formula & space group & system & functional & volume [Å³ per atom] \\
\hline
Pt2 S2 Te4 Zr1 & P3m1 & +1.5% (0001) biaxial strain & LDA & 22.7 \\